{"compound": "Cl occupying the oxygen site in underdense a-InGaZnO4 (ρ = 4.75 g cm⁻³)", "system": "Fermi level at the conduction band minimum, against ½Cl2 and ½O2", "method": "DD-PBE0", "remark": "a learned potential made the glass; not checked against measurements; some of its traps are shallow in r2SCAN, and may ionise in a larger cell", "standard deviation over sites of the formation energy (charge -1) [eV]": 0.51}